{"compound": "palladium selenide Pd5Se2", "space_group": "C2/c", "method": "r2SCAN", "phonon-limited resistivity at 300 K along the best direction [μΩ cm]": 92.53}